DFT-r2SCAN gives an O atom (bonded to 2 In and 1 Ga; 3.52 Å from the defect) at an O vacancy (charge +2; the missing O was bonded to 2 In and 1 Zn; nearest metals In at 1.9 Å, In at 2.3 Å, Zn at 2.4 Å, Ga at 3.4 Å and Ga at 3.5 Å) in am-InGaZnO4 (remark: such values missed their lab check; a learned potential made the glass; includes a lasting rearrangement of the glass) a NQCC C_Q for ¹⁷O of 4.24 MHz and an asymmetry η_Q of the quadrupole coupling tensor of 0.52.